Computed values

Ag2MgSnSe4 [Pc, monoclinic], temperature: 300, bands: hse06, carriers: holes, doping: 19 / r²SCAN's bands fitted to HSE06's (with spin-orbit coupling) / bandgap of the input band structure (HSE06 with SOC) 1.37 eV
SrSn4Te5 [I4, tetragonal], temperature: 600, bands: hse06, carriers: holes, doping: 19 / r²SCAN's bands fitted to HSE06's (with spin-orbit coupling) / bandgap of the input band structure (HSE06 with SOC) 0.82 eV
HgS [Pnma], temperature: 600, bands: hse06, carriers: electrons, doping: 19 / r²SCAN's bands fitted to HSE06's (with spin-orbit coupling) / bandgap of the input band structure (HSE06 with SOC) 2.62 eV
MgCd2Sb6 [F222, orthorhombic], temperature: 600, bands: hse06, carriers: electrons, doping: 19 / r²SCAN's bands fitted to HSE06's (with spin-orbit coupling) / bandgap of the input band structure (HSE06 with SOC) 0.49 eV
Ba2AgBi [Fm-3m, cubic], temperature: 300, bands: hse06, carriers: holes, doping: 19 / r²SCAN's bands fitted to HSE06's (with spin-orbit coupling) / bandgap of the input band structure (HSE06 with SOC) 0.23 eV
LiGe2SbTe4 [R3m, rhombohedral], temperature: 600, bands: hse06, carriers: holes, doping: 19 / r²SCAN's bands fitted to HSE06's (with spin-orbit coupling) / bandgap of the input band structure (HSE06 with SOC) 0.61 eV
ThZr6Ni7In3PbBi3 [R3, rhombohedral], temperature: 900, bands: hse06, carriers: electrons, doping: 19 / r²SCAN's bands fitted to HSE06's (with spin-orbit coupling) / bandgap of the input band structure (HSE06 with SOC) 0.47 eV
HgGa4P4Se [R3m, rhombohedral] / r²SCAN's bands fitted to HSE06's (with spin-orbit coupling) / bandgap of the input band structure (HSE06 with SOC) 1.52 eV
GaGeSbO6 [P4_2nm, tetragonal], temperature: 300, bands: hse06, carriers: electrons, doping: 19 / r²SCAN's bands fitted to HSE06's (with spin-orbit coupling) / bandgap of the input band structure (HSE06 with SOC) 3.27 eV
Cu2HgSiTe3S [Cm, monoclinic] / r²SCAN's bands fitted to HSE06's (with spin-orbit coupling) / bandgap of the input band structure (HSE06 with SOC) 0.70 eV
SrPb4Se5 [R-3m, rhombohedral] / r²SCAN's bands fitted to HSE06's (with spin-orbit coupling) / bandgap of the input band structure (HSE06 with SOC) 0.59 eV
BaSnGeAs2 [P4_2mc, tetragonal], temperature: 300, bands: hse06, carriers: electrons, doping: 19 / r²SCAN's bands fitted to HSE06's (with spin-orbit coupling) / bandgap of the input band structure (HSE06 with SOC) 0.87 eV